Calculated properties

We ran r2SCAN meta-GGA on Au$_{2}$Be in I4/mmm and found that its density of states within about 0.2 eV of the Fermi energy is 0.232 states/eV per atom and its average Fermi velocity is 11.80 10⁵ m/s.